Calculated properties

1. Zr5Pb3Sb (P6_3/mcm): r2SCAN+SOC N(E) within ~0.4 eV of EF 0.476 states/eV per atom
2. HfNb4C3 (P6_3/mmc), Zr_Hf center, 25% Zr: mBEEF N(E) within ~0.4 eV of EF 0.542 states/eV per atom